formula, space group, system, method, remark, result
AlSCl, C2/m, "P substituting for S, 1 in 12", rev-vdW-DF2, -, net spin magnetization integrated over the cell 1.003 Bohr magnetons; largest atomic spin magnetic moment 0.307 Bohr magnetons
tetragonal W2Ag2CuAl3, P4mm, -, DFT-r2SCAN, -, electronic density of states near the Fermi level (within about 0.4 eV) 0.546 states/eV per atom
triclinic CsBiH, P-1, -, DFT-PBEsol, -, V/N 34.5 Å³/atom
rhombohedral YNi2CuGa4, R-3m, "(11-20) slab, slab thickness = 4.1 Å", PET-OMat-S (machine-learned potential), -, surface formation energy 1.11 J m-2
orthorhombic Ru3Rh, Imm2, -, DFT-PBEsol, -, V/N 13.4 Å³/atom
monoclinic TaW2Mo8, C2/m, "(001) slab, slab thickness = 11.9 Å", DFT-r2SCAN, -, calculated band gap 0.00 eV
MgLaCu2Ga2, C2/m, "neutral La vacancy, 24-atom cell", DFT (LDA), -, electronic density of states near the Fermi level (within about 0.4 eV) 0.494 states/eV per atom
hexagonal MgCu3Ga2, P63/mmc, -, PET-OMat-S (machine-learned potential), -, shear modulus (VRH average) 22.35 GPa; polycrystalline Young's modulus (Hill) 61.86 GPa; second-order elastic constant C11 141.3 GPa; second-order elastic constant C12 94.53 GPa; second-order elastic constant C13 56.73 GPa; second-order elastic constant C33 117.2 GPa
tetragonal HfTaGe, P4/nmm, "(100) slab, slab thickness = 9.5 Å", DFT-HSE06, -, work function Φ 4.28 eV
orthorhombic Ru2Ag3AuO10, Pmm2, -, rev-vdW-DF2, -, electronic density of states near the Fermi level (within about 0.4 eV) 0.323 states/eV per atom; electron spin polarization in an energy window around EF -6.50 %; largest atomic spin magnetic moment 0.164 Bohr magnetons; RuAg2O5–RuAu2O5 mixing energy (I4mm endmembers as reference) -21.03 meV atom⁻¹
filled skutterudite ThPt4Ge12, -, "Au_Pt defect, 1 out of 8", DFT-r2SCAN, -, substitution energy E_sub 1.11 eV
WPd3, Pmmn, -, DFT-PBEsol, without LO-TO splitting, highest-frequency Γ mode without LO–TO splitting 240 1/cm
orthorhombic InGaSSe, Pmn21, -, DFT-r2SCAN, doubtful: it relaxed to a cell whose proportions differ from the given one's by over 8%, bulk modulus B 23 GPa
hexagonal ordered YTe0.5S0.5, P63/mmc, "(11-20) slab, slab thickness = 8.0 Å", r2SCAN+SOC, -, work function Φ 2.98 eV
monoclinic ScWN3, P21/m, "(001) slab, slab thickness = 15.0 Å", MS2, -, electron affinity χ 3.55 eV
CaBi, P4/mmm, -, DFT-r2SCAN, -, a-axis length 3.752 Å; cell length c 4.357 Å; theoretical density 6.742 g/cm^3; average nearest-neighbor distance ⟨dNN⟩ 3.433 Å; min. internuclear distance 3.433 Å